Formula & Space group & System & Method & Remark & m_e* [mₑ] \\
\hline
Pb3Be2S5 & R3m & - & r2SCAN+rVV10 & - & 0.38 \\
CdZn5S2Se4 & P1 & - & mBJ & - & 0.21 \\
C8H6S2 & P21/c & -1.5% uniaxial strain along [001] & SCAN & - & 3.02 \\
C6F4Cl2 & P21/c & - & HSE06+D3(BJ) & doubtful & 0.67 \\